Calculated properties

Crystal	Case	Functional	Remark	Result
thermal ALD NiSi film deposited on the nickel/silicon-terminated (111) face of NiSi by pulsing Ni(Me-amd)2 first and SiH4 second	doses: 10 Pa for 2 s then 100 Pa for 10 s, with 5 s purges, Me-amd: N,N'-dimethylacetamidinate	a mean-field microkinetic model on r2SCAN+rVV10//rev-vdW-DF2 (worse than guessing on published processes)	this model missed its lab check; growth from the precursor alone may be false; the precursor already loosens a ligand as it lands; the model has no sink for the precursor's carbon, so any that stays limits growth; saturation is unsure, as dense layers rebuild the surface; unlimited, CVD-like growth from an endless supply of gas, off the film's composition, with solid C favoured	net Ni growth per cycle (300 °C) 1.0 atoms/nm²; net Si growth per cycle (300 °C) 2.0 atoms/nm²
thermal-mode ALD of NiSi2, step 1 Ni(CH2CHCH2)2, step 2 Si3H8, on the Si-terminated NiSi2(111) growth surface	doses: 10 Pa for 2 s then 100 Pa for 10 s, with 5 s purges	a mean-field microkinetic model on RPBE//rev-vdW-DF2 (worse than guessing on published processes)	this model missed its lab check; growth from the precursor alone may be false; the model has no sink for the precursor's carbon, so any that stays limits growth; saturation is unsure, as dense layers rebuild the surface; no growth of NiSi2, with solid C favoured; that may be false, as this functional puts deposition too far uphill; not yet steady	net Ni growth per cycle (200 °C) 0.039 atoms/nm²; net Si growth per cycle (200 °C) 0.00 atoms/nm²
thermal ALD of Ni2Si on Ni-terminated δ-Ni2Si(100) (axes b < a < c) from Ni(dmap)2, then SiHCl3, then H2	doses: 10 Pa for 2 s then 100 Pa for 10 s then 100 Pa for 10 s, with 5 s purges, dmap: 1-dimethylamino-2-propoxide	a mean-field microkinetic model on RPBE//rev-vdW-DF2 (worse than guessing on published processes)	this model missed its lab check; growth from the precursor alone may be false; the model has no sink for the precursor's carbon, so any that stays limits growth; some by-products' volatility is assumed; no growth of Ni2Si; that may be false, as this functional puts deposition too far uphill	net Ni growth per cycle (200 °C) 0.014 atoms/nm²; net Si growth per cycle (200 °C) 0.0072 atoms/nm²